First-principles data

We ran HSE06+D3 on CrOF (Pmn21) and found that its maximum local moment m_max is 2.34 μ_B, its saturation magnetization is 0.00 T and its energy by which FM order is favored over the best competing order is -12 meV per magnetic atom.